Computed values

When Ge at the Ga position (5-fold site) in SrPtCuGa2 (Cmme) (substituted fraction x = 1/12) is calculated with r2SCAN meta-GGA, the unit cell dimension a is 6.210 Å, the b-axis length is 6.187 Å, the c-axis lattice parameter is 10.04 Å, the doped-site bond distance d_avg, averaged over the 5 nearest neighbours is 2.452 Å and the per-atom volume change ΔV/V0 is -0.236 %.